Calculated properties

AgZnGaTe$_{3}$ (Cm, monoclinic) by AMSET without the carriers' screening of phonons (r2SCAN's bands fitted to HSE06's, with spin-orbit coupling) -> AMSET peak σS² along the most favorable axis divided by σS² along the least favorable axis at equal p-type doping and 300 K 63.8, p-type PF_max (AMSET, best axis, 300 K) 14.3 μW/(cm K²), AMSET electrical conductivity at 300 K for a hole concentration of 10¹⁹ cm⁻³ 138 S/cm, hole mobility at p = 10¹⁹ cm⁻³ and 300 K (AMSET) 86 cm² V⁻¹ s⁻¹
AgZnGaS$_{3}$ (Cm, monoclinic) by AMSET without the carriers' screening of phonons (r2SCAN's bands fitted to HSE06's, with spin-orbit coupling) -> AMSET peak σS² along the most favorable axis divided by σS² along the least favorable axis at equal p-type doping and 300 K 39.0, p-type PF_max (AMSET, best axis, 300 K) 14.6 μW/(cm K²), AMSET electrical conductivity at 300 K for a hole concentration of 10¹⁹ cm⁻³ 18 S/cm, hole mobility at p = 10¹⁹ cm⁻³ and 300 K (AMSET) 11 cm² V⁻¹ s⁻¹